Calculated properties

Calculations on ordered In0.8Ga0.2P0.8As0.2 in I-4m2, #119 with vdW-DF2 yield a me* of 0.03 m_0.
With r2SCAN+rVV10, we obtain for the Pd2Ni3 (10-11) surface in R-3m, #166 (d_slab = 4.5 Å) a WF of 4.84 eV.
Calculations on Pt6Ga8Ge in R-3, #148 with HSE yield a mean density of states in a window of roughly ±0.4 eV centred on EF of 0.174 states/eV per atom.
With r2SCAN-L, we obtain for sulfur on the nitrogen site (site 1 of 2) in Hf4SiN3 in P63/mmc, #194 (on 1 of 18 sublattice sites) (remark: doubtful: the k-mesh, or the interpolation on it, may be too coarse) a mean density of states in a window of roughly ±0.4 eV centred on EF of 0.371 states/eV per atom.